Simulation summary

We ran r2SCAN+rVV10 on HI on an a-SiO2 surface with an OH density of 4.1 nm⁻² (undissociated, 0.69 molecules/nm²) (remark: one small patch, and a learned potential made the glass; the surface is metastable, as it has a lower form) and found that its shortest H···O hydrogen-bond distance (adsorbate I-H donor) is 1.90 Å and its largest change in I-H bond length on adsorption is 0.025 Å.